r2SCAN run on AlN, hydrogen-yttrium pair (H(i)–Y(Al)), charge state +1 (remark: such values missed their lab check) finished: initial-state N 1s binding-energy shift from the perfect crystal (mean over 2 atoms 3.3 Å from the defect's centre) = 0.56 eV